Calculated properties

| Formula | Space group | Case | Method | ω_p,intra [eV] |
|---|---|---|---|---|
| hexagonal tantalum gallium carbide (Ta4GaC3) | P63/mmc, No. 194 | wavelength: 633, thickness: 10 | r²SCAN, from the optical spectrum | 4.01 |